Si vacancy with added 3 H near the interface of SiO2 on the polar faces of 4H-SiC, 0.7 Å deep in 4H-SiC, interface 1, Si-face (0001) 4H-SiC/SiO2
functional: HISS
remark: one site in one model; one charge is only metastable; the same calculation in HSE06 missed its lab check
transition level above valence band of 4H-SiC (+1/0): -0.01 eV